1. HfSiC2 [No. 160], -1% strain applied along the [0001] axis: PBEsol volume 13.0 Å^3/atom
2. Ti4FeRe3 [Im-3m]: PBEsol longitudinal wave velocity of the polycrystalline aggregate 5.593 km s⁻¹, shear sound speed (polycrystalline) 2.901 km s⁻¹, θD^el 399.3 K